Computed values

[harmonic transition-state theory on rev-vdW-DF2] the reaction MoOCl3* → MoOCl2* + Cl* on Mo/N-terminated β-Mo2N(001) (remark: this method missed its lab check on barriers; it probably has a faster way to split): decadic logarithm of the forward rate coefficient in s⁻¹ at 200 °C = 8.9, decadic logarithm of the forward rate coefficient in s⁻¹ at 300 °C = 9.6, decadic logarithm of the forward rate coefficient in s⁻¹ at 400 °C = 10.1, log10 of the reverse rate coefficient in s⁻¹ per surface site at 300 °C, for unit coverages of the reacting species = 10.5, log10 of the reactive sticking probability at 300 °C = 0.0
[ωB97M-V//ωB97X-D3(BJ)] gaseous WO2Cl2, name: dichlorodioxotungsten: oxygen 2p content of the orbital vacated by vertical electron removal = 96 %, RMS radius of the orbital vacated by vertical ionization = 1.6 Å